Simulation summary

Q: What does GGA-PBEsol give for a 5-atom Co cluster on bare cubic TaN(100), distorted (lowest heaped or upright form) (remark: a soft, vacancy-free slab, unlike the real crystal)?
A: The shortest Co-Co distance within the cluster is 2.27 Å, the shortest distance to a surface N atom is 1.86 Å, the net Bader charge on the cluster is -0.29 e, the net Hirshfeld spin moment on the cluster is 6.6 μB and the adhesion energy against the free cluster frozen in this shape (positive if bound) is 9.75 eV.